r²SCAN gives complex of one oxygen vacancy and 2 fluorine atoms near the a-Al₂O₃/a-In₃GaZn₂O₈ interface (distance from interface 2 into the amorphous In₃GaZn₂O₈: 6.7 Å) (remark: one site in one model; the defect moves or rebonds away from this site; a lower structure may be missing; not checked against measurements) a binding energy, positive = bound, referenced to 2 separate F interstitial atoms 5.9 Å into the amorphous In₃GaZn₂O₈, at E_F = E_V(a-In₃GaZn₂O₈) of -0.25 eV, a dissociation energy into 2 separate interstitial F atoms 5.9 Å into amorphous In₃GaZn₂O₈ (positive if bound), Fermi level at midgap in amorphous In₃GaZn₂O₈ of -0.25 eV and a BE (positive if bound) vs. 2 separate interstitial F 5.9 Å into a-In₃GaZn₂O₈, E_F set at the a-In₃GaZn₂O₈ CBM of -0.25 eV.